Simulation summary

Q: What does DFT-r2SCAN give for Sr3CaPd4Ag4 (#25)?
A: The incompressibility is 73 GPa.

Task: estimate the EAM (force field) result for Cu2Pt3Ag4 (Imm2).
Answer: incompressibility 158 GPa

Task: estimate the PET-OMAD-S+D3(BJ) (machine-learned potential) result for Te2As2S (C2/m).
Answer: incompressibility 57 GPa

Task: estimate the DFT-r2SCAN result for HfPt5Pb2 (#139).
Answer: incompressibility 164 GPa

Task: estimate the MACE-MPA-0 (machine-learned potential) result for NiRhAl4 (#123).
Answer: incompressibility 105 GPa

Task: estimate the DFT-PBEsol result for Ti10Ga6N (#162).
Answer: incompressibility 135 GPa

Q: What does SevenNet-l3i5 (machine-learned potential) give for Mg2Pd4Sn3 (#12)?
A: The incompressibility is 100 GPa.

Q: What does MACE-MPA-0 (machine-learned potential) give for Al7RhNi6Ag2 (#121)?
A: The incompressibility is 142 GPa.

Q: What does PET-OMat-S (machine-learned potential) give for TaVSi (#129)?
A: The incompressibility is 200 GPa.

Task: estimate the PET-OMAD-S (machine-learned potential) result for NaCd2InS4 (I-42m).
Answer: incompressibility 48 GPa

Q: What does MACE-MPA-0 (machine-learned potential) give for TaNb3Ru2 (Amm2)?
A: The incompressibility is 240 GPa.

Task: estimate the DFT-r2SCAN result for PtAl3InGa (#24).
Answer: incompressibility 96 GPa

Q: What does SevenNet-0 (machine-learned potential) give for Sc2GaAlO6 (#148)?
A: The incompressibility is 161 GPa.

Task: estimate the DFT-PBEsol result for MgYPd5As2 (#123).
Answer: incompressibility 134 GPa

Q: What does PET-OMAD-S (machine-learned potential) give for Ba2CaB2S6 (#12)?
A: The incompressibility is 41 GPa.

Q: What does PET-MAD-S 1.6 (machine-learned potential) give for Ag2AsSe3 (#44)?
A: The incompressibility is 43 GPa.

Task: estimate the DFT-PBEsol result for Ti4CrGe3 (I4/mcm).
Answer: incompressibility 160 GPa

Q: What does MACE-MPA-0 (machine-learned potential) give for In2AlNAs2 (#119)?
A: The incompressibility is 78 GPa.

Task: estimate the DFT-PBEsol result for SrCaF2 (#166).
Answer: incompressibility 45 GPa

Task: estimate the MACE-MPA-0 (machine-learned potential) result for HfTi3MoIr3 (#15).
Answer: incompressibility 201 GPa

Task: estimate the DFT-PBEsol result for Ca3Al2Ge4 (C2/m).
Answer: incompressibility 56 GPa

Q: What does SevenNet-l3i5 (machine-learned potential) give for La4B2O4N (#8)?
A: The incompressibility is 114 GPa.

Task: estimate the DFT-PBEsol result for Nb4Mo2SiGe3 (#38).
Answer: incompressibility 205 GPa

Task: estimate the DFT-PBEsol result for MgCdSeTe (Cc).
Answer: incompressibility 43 GPa